{"formula": "AlN", "case": "lithium–silicon complex (Li(Al)–Si(Al)), charge 0, C1 symmetry, local vibrational mode: the highest of 2, mainly a stretch of N-Si", "xc": "r2SCAN", "remark": "may lie within the host's longitudinal optical band", "isotope shift of the harmonic wavenumber (³⁰Si in place of ²⁸Si at the defect's Si) [cm-1]": -5.7}